Simulation summary

At the transition-state theory on optB88-vdW//r2SCAN+rVV10 level, the reaction Mo(NMe2)4 → Mo(NMe2)3* + NMe2* (Mo(NMe2)4 = tetrakis(dimethylamido)molybdenum) at a full inhibitor layer of acetic acid (bound by AcOH → C2H3O2* + ½ H2; 7.4 per nm²) on clean W(110) surface (1.48 nm² cell, gas at 10 Pa) (remark: not checked against measurements; from a constrained structure, not a true saddle; the final products' energy is unknown; the inhibitors move aside, over an unknown barrier; with estimated vibrations) shows a log10(r$_{net}$ / s⁻¹) per site at 150 °C, competing reactions neglected of -95.7, a log10(r$_{net}$ / s⁻¹) per site at 250 °C, competing reactions neglected of -78.6 and a log10(r$_{net}$ / s⁻¹) per site at 350 °C, competing reactions neglected of -66.9.
According to transition-state theory on r2SCAN+rVV10, the reaction HfCl4 → HfCl3* + Cl* at a full inhibitor layer of aniline (bound by aniline → C6H6N* + H*; 1.4 per nm²), less one molecule per cell, on amorphous SiO$_2$ after drying, with exposed, strained Si and a free OH coverage of 1.4 per nm² (1.45 nm² cell, gas at 10 Pa) (remark: not checked against measurements; one patch of a glass that a learned potential made; the slab has a lower form; with estimated vibrations) has a log10(r$_{net}$ / s⁻¹) per site at 150 °C, competing reactions neglected of 4.1, a log10(r$_{net}$ / s⁻¹) per site at 250 °C, competing reactions neglected of 4.1 and a log10(r$_{net}$ / s⁻¹) per site at 350 °C, competing reactions neglected of 4.1.
According to transition-state theory on r2SCAN+rVV10, the reaction [C7H5O]* + Ru(tmm)(CO)3 → [C7H5O]Ru(tmm)(CO)2* + CO (Ru(tmm)(CO)3 = tricarbonyl(trimethylenemethane)ruthenium) at a full inhibitor layer of benzaldehyde (bound by benzaldehyde → C7H5O* + ½ H2; 2.5 per nm²) on bare Ru(0001) (1.57 nm² cell, gas at 10 Pa) (remark: not checked against measurements; an unconfirmed saddle; with estimated vibrations) has a log10(r$_{net}$ / s⁻¹) per site at 150 °C, competing reactions neglected of -13.3, a log10(r$_{net}$ / s⁻¹) per site at 250 °C, competing reactions neglected of -11.0 and a log10(r$_{net}$ / s⁻¹) per site at 350 °C, competing reactions neglected of -9.4.
At the transition-state theory on optB88-vdW//r2SCAN+rVV10 level, the reaction O-[C3H9Si]* + Ru(EtCp)2 → O-Ru(EtCp)* + [C3H9Si]EtCp (Ru(EtCp)2 = bis(ethylcyclopentadienyl)ruthenium) at a full inhibitor layer of (dimethylamino)trimethylsilane (bound by SiMe3(NMe2) + H* → SiC3H9* + C2H7N; 2.5 per nm²), less one molecule per cell, on amorphous HfO$_2$ surface bearing 6.7 OH groups per nm² (1.19 nm² cell, gas at 10 Pa) (remark: not checked against measurements; a higher saddle may lie on the way; an unconfirmed saddle; one patch of a glass that a learned potential made; with estimated vibrations) shows a log10(r$_{net}$ / s⁻¹) per site at 150 °C, competing reactions neglected of -37.3, a log10(r$_{net}$ / s⁻¹) per site at 250 °C, competing reactions neglected of -30.2 and a log10(r$_{net}$ / s⁻¹) per site at 350 °C, competing reactions neglected of -25.6.
According to transition-state theory on HSE06-D3(BJ)//r2SCAN+rVV10, the reaction Ru(tmm)(CO)3 → Ru(tmm)(CO)2* + CO (Ru(tmm)(CO)3 = tricarbonyl(trimethylenemethane)ruthenium) at a full inhibitor layer of acetic acid (bound by AcOH + OH* → C2H3O2* + H2O; 4.1 per nm²) on amorphous TiO$_2$ surface bearing 4.1 OH groups per nm² (1.46 nm² cell, gas at 10 Pa) (remark: not checked against measurements; an unconfirmed saddle; one patch of a glass that a learned potential made; with estimated vibrations) has a log10(r$_{net}$ / s⁻¹) per site at 150 °C, competing reactions neglected of -14.0, a log10(r$_{net}$ / s⁻¹) per site at 250 °C, competing reactions neglected of -11.5 and a log10(r$_{net}$ / s⁻¹) per site at 350 °C, competing reactions neglected of -9.8.
According to transition-state theory on optB88-vdW//r2SCAN+rVV10, the reaction MoOF4 → MoOF3* + F* at a full inhibitor layer of aniline (bound by aniline + OH* → C6H6N* + H2O; 4.5 per nm²) on amorphous Al2O3 with 7.2 OH per nm² (1.11 nm² cell, gas at 10 Pa) (remark: not checked against measurements; from a constrained structure, not a true saddle; in the adsorbed product the ligand only bridges to the surface; one patch of a glass that a learned potential made; the product can fall back, so it assumes a further step that takes 1 s; the slab has a lower form; the top may be a constrained point on the way into the layer; with estimated vibrations) has a log10(r$_{net}$ / s⁻¹) per site at 250 °C, competing reactions neglected of -13.6, a log10(r$_{net}$ / s⁻¹) per site at 400 °C, competing reactions neglected of -13.7 and a log10(r$_{net}$ / s⁻¹) per site at 550 °C, competing reactions neglected of -13.8.
At the transition-state theory on optB88-vdW//r2SCAN+rVV10 level, the reaction HfCl4 → HfCl3* + Cl* (with one of the surface's OH pulled off it and onto the Hf) on Cu$_2$O(100) model of the Cu native oxide, with 5.6 bridging OH sites per nm² (1.43 nm² cell, gas at 10 Pa) (remark: r2SCAN+rVV10 missed its lab check on sticking probabilities; a lower path may exist; the product can fall back, so it assumes a further step that takes 1 s) shows a log10(r$_{net}$ / s⁻¹) per site at 150 °C, competing reactions neglected of 3.4, a log10(r$_{net}$ / s⁻¹) per site at 250 °C, competing reactions neglected of 2.9, a log10(r$_{net}$ / s⁻¹) per site at 350 °C, competing reactions neglected of 1.1 and a log10(r$_{net}$ / s⁻¹) per site at 450 °C, competing reactions neglected of -0.7.
According to transition-state theory on rev-vdW-DF2//r2SCAN+rVV10, the reaction Mo(NtBu)2(NMe2)2 → Mo(NtBu)2(NMe2)* + NMe2* (Mo(NtBu)2(NMe2)2 = bis(tert-butylimido)bis(dimethylamido)molybdenum) at a full inhibitor layer of butanethiol (bound by BuSH → C4H9S* + ½ H2; 5.6 per nm²), less one molecule per cell, on bare TiN(100) (1.78 nm² cell, gas at 10 Pa) (remark: not checked against measurements; a surface atom is drawn up, over an unknown barrier; from a constrained structure, not a true saddle; its electronic state is in doubt; the final products' energy is unknown; the reference layer relaxed to a lower form; with estimated vibrations) has a log10(r$_{net}$ / s⁻¹) per site at 150 °C, competing reactions neglected of -71.0, a log10(r$_{net}$ / s⁻¹) per site at 250 °C, competing reactions neglected of -58.8 and a log10(r$_{net}$ / s⁻¹) per site at 350 °C, competing reactions neglected of -50.5.
According to transition-state theory on rev-vdW-DF2//r2SCAN+rVV10, the reaction Mo(CO)6 → MoC6O6(NH2)* (in which the surface's Si-N bond parts, with what it took from the surface in brackets) at a full inhibitor layer of CF3COOH (bound by CF3COOH + NH2* → C2O2F3* + NH3; 3.4 per nm²) on amorphous Si$_3$N$_4$ surface with 4.3 NH$_2$ nm⁻² and 4.3 NH nm⁻² (1.16 nm² cell, gas at 10 Pa) (remark: not checked against measurements; its edge-sharing tetrahedra may be unusually reactive; one patch of a glass that a learned potential made; the slab has a lower form; with estimated vibrations) has a log10(r$_{net}$ / s⁻¹) per site at 150 °C, competing reactions neglected of -23.5, a log10(r$_{net}$ / s⁻¹) per site at 250 °C, competing reactions neglected of -19.0 and a log10(r$_{net}$ / s⁻¹) per site at 350 °C, competing reactions neglected of -16.0.
According to transition-state theory on ωB97M-V//r2SCAN+rVV10, the reaction HfCp2Me2 → Hf(C5H5)2Me* + Me* (HfCp2Me2 = bis(cyclopentadienyl)dimethylhafnium) on hydroxylated m-ZrO$_2$($\bar{1}$11) with 4.5 bridging OH/nm² (1.33 nm² cell, gas at 10 Pa) (remark: r2SCAN+rVV10 missed its lab check on sticking probabilities; a lower path may exist; includes a rearrangement of the surface; the product can fall back, so it assumes a further step that takes 1 s; with estimated vibrations) has a log10(r$_{net}$ / s⁻¹) per site at 150 °C, competing reactions neglected of 1.1, a log10(r$_{net}$ / s⁻¹) per site at 250 °C, competing reactions neglected of -2.0, a log10(r$_{net}$ / s⁻¹) per site at 350 °C, competing reactions neglected of -4.2 and a log10(r$_{net}$ / s⁻¹) per site at 450 °C, competing reactions neglected of -5.7.
According to transition-state theory on optB88-vdW//r2SCAN+rVV10, the reaction Mo(PhEt)2 → C16H19Mo* + H* (by C-H scission; Mo(PhEt)2 = bis(ethylbenzene)molybdenum) at a full inhibitor layer of acetylacetone (enol) (bound by Hacac → C5H7O2* + ½ H2; 3.3 per nm²), less one molecule per cell, on clean Mo(110) surface (1.54 nm² cell, gas at 10 Pa) (remark: not checked against measurements; assumes that the H is carried off; with estimated vibrations) has a log10(r$_{net}$ / s⁻¹) per site at 150 °C, competing reactions neglected of 1.5, a log10(r$_{net}$ / s⁻¹) per site at 250 °C, competing reactions neglected of 0.8 and a log10(r$_{net}$ / s⁻¹) per site at 350 °C, competing reactions neglected of 0.3.
At the transition-state theory on rev-vdW-DF2//r2SCAN+rVV10 level, the reaction Ru(tmm)(CO)3 → Ru(tmm)(CO)2* + CO* (Ru(tmm)(CO)3 = tricarbonyl(trimethylenemethane)ruthenium) at a full inhibitor layer of 1-octanethiol (bound by OctSH → C8H17S* + ½ H2; 6.1 per nm²), less one molecule per cell, on clean Cu(111) surface (1.48 nm² cell, gas at 10 Pa) (remark: not checked against measurements; a higher saddle may lie on the way; an unconfirmed saddle; the inhibitors move aside, over an unknown barrier; the product can fall back, so it assumes a further step that takes 1 s; with estimated vibrations) shows a log10(r$_{net}$ / s⁻¹) per site at 150 °C, competing reactions neglected of -45.7, a log10(r$_{net}$ / s⁻¹) per site at 250 °C, competing reactions neglected of -39.5 and a log10(r$_{net}$ / s⁻¹) per site at 350 °C, competing reactions neglected of -35.2.